1. Mg5CdS6 (magnesium cadmium sulfide) (P31m): r2SCAN+rVV10 (remark: doubtful: it includes the strain energy of another functional's geometry) E_mix (ref. CdS and MgS, both P63mc) 0.409 meV/atom